Calculated properties

Within HSE06, a regular Si-Si bond with added F near the interface of SiO2 on relaxed Si0.5Ge0.5(001) (0.7 Å into the Si0.5Ge0.5 from interface 2) (remark: one site in one model; a metastable level; the passivant doesn't stay bonded at the defect; this method missed its lab check) is found to have a transition level above valence band of Si0.5Ge0.5 (0/-1) of 0.27 eV.